We ran r2SCAN+rVV10 on a free-standing (100) film of 4 cation layers cut from monoclinic (P21/c) HfO2 (bare) (remark: not checked against measurements; the k-mesh can miss a band edge) and found that its electron affinity (from the bulk band edge, mean of both faces) is 3.39 eV. When an isolated slab with 6 metal-atom layers built from bulk P21/c ZrO2 in the (100) orientation (with 2 HCl taken up on each face per 28 Å² cell) is calculated with HSE06 on r2SCAN+rVV10 geometries (remark: not checked against measurements; sensitive to the arrangement of H; the k-mesh can miss a band edge), the electron affinity (from the bulk band edge, mean of both faces) is 4.18 eV.